compound & case & theory & remark & segregation energy from an interstitial site in bulk NiAl (negative if bound) [eV] \\
\hline
oxygen incorporated interstitially at the asymmetric Σ75 (3 -4 0)/(2 -11 10) interface between CsCl-type NiAl grains misoriented by 52.2° & site ranked 73 of 141 from the most stable by a learned potential, 0.81 solute atoms per nm² & DFT-PBEsol & not checked against measurements; counted from an added atom in the bulk, though it's lower there on a host's site; it moved off that site as it relaxed; may depend on the cell's size & -1.33 \\